Simulation summary

DFT-r2SCAN run on BaCr₂S₄ in Pmmn finished: magnetization M = 0.00 μ_B/atom
r2SCAN+U run on MgMnP₂O₇ in P-1 finished: magnetization M = 0.00 μ_B/atom
r2SCAN+rVV10 run on C₁₄H₁₀CoN₆O₄ in Cc finished: magnetization M = 0.00 μ_B/atom
DFT-r2SCAN run on Y₂RuPtC in P4/mmm finished: magnetization M = 0.00 μ_B/atom
DFT-r2SCAN run on CrNi4 in I4/m finished: magnetization M = 0.00 μ_B/atom
DFT-r2SCAN run on Y₃ScZn in Cmcm finished: magnetization M = 0.00 μ_B/atom
r2SCAN+U run on PbMgCo2F8 in P2/m finished: magnetization M = 0.00 μ_B/atom
DFT-r2SCAN run on Ac₂ZnRhO₆ in P2₁/c finished: magnetization M = 0.00 μ_B/atom